Computed values

Task: estimate the HSE06 ΔSCF on r²SCAN+rVV10 geometries result for a surface Mg atom (bonded to 5 O, and to Cl of the adsorbate; 0.1 Å above the adsorbate-free surface's top heavy atom; one of 4 alike) beside intact adsorbed ZrCl4 on clean (100) surface of MgO (adsorbate coverage of 0.71 per nm²) (remark: its lab check passed, but had no case like this; its calibration, in a metal, may not carry over; a bond of the surface opens).
Answer: BE(Mg 2p3/2) relative to E_vac of the surface prior to adsorption (single-line experimental calibration) 54.09 eV